DFT results

compound & symmetry & functional & result \\
\hline
Ta5B6 & Cmmm & r2SCAN & average Bader volume per Ta atom 12.5 Å3; average Bader volume per B atom 9.1 Å3 \\
Ca3Ag3Zn8 & Immm & r2SCAN & 3d-projected local density of states at the Fermi level per eV per calcium atom 0.57; 4d-projected local density of states at the Fermi level per eV per silver atom 0.034; 3d-projected local density of states at the Fermi level per eV per zinc atom 0.006 \\
MgMnInO$_4$ & P4$_1$22 & r2SCAN+U & volume per atom 12 Å³ per atom \\
Ba$_3$Sn$_{11}$ & Immm & r2SCAN & average Bader volume per Ba atom 29.8 Å3; average Bader volume per Sn atom 32.8 Å3 \\